Computed values

Task: estimate the r2SCAN+rVV10 result for the reaction Mo(cht)(CO)3 → C10H7MoO3* + H* (by C-H scission; Mo(cht)(CO)3 = tricarbonyl(cycloheptatriene)molybdenum) at a full inhibitor layer of aniline (bound by aniline → C6H6N* + ½ H2; 2.0 per nm²), less one molecule per cell, on W (110), bare (surface cell area 1.48 nm²).
Answer: Bader charge of the reacting W atom at the transition state 0.24 e, Bader charge of the reacting C atom at the transition state -0.40 e and Bader charge of the reacting H atom at the transition state -0.15 e